Simulation summary

ordered Hf₀.₅Zr₀.₅N (Fdd2, No. 43); PBE+rVV10L (remark: doubtful: it includes the strain energy of another functional's geometry); energy relative to the P-6m2 order: 0.536 meV/atom